Computed values

r²SCAN on r²SCAN+rVV10 geometries run on a free-standing (-111) film of 5 cation layers cut from monoclinic (P21/c) HfO2, with 4 H2O taken up on each face per 44 Å² cell (remark: the same calculation in r2SCAN+rVV10 missed its lab check) finished: surface energy (mean of both faces, relative to the crystal and free H2O at 0 K) = -0.42 J/m2, energy change from the bare film (per H2O taken up, negative if favorable) = -1.147 eV
LDA on r²SCAN+rVV10 geometries run on substrate-free ZrO2 film 2 cation layers thick, cut parallel to the (-111) plane of the monoclinic P21/c crystal, O → 2 F substitution, 4 per 44 Å² on each side (remark: not checked against measurements; it may have no barrier to the lower form; only metastable) finished: surface energy (mean of both faces, relative to the crystal and free HF and H2O at 0 K) = -1.15 J/m2, energy relative to the bulk monoclinic (P21/c) phase and free HF and H2O at 0 K = -793.6 meV per cation, energy change from the bare film (per O replaced by 2 F, taking up HF and giving off H2O, negative if favorable) = -1.671 eV, magnitude of the difference between its faces' vacuum levels = 0.05 eV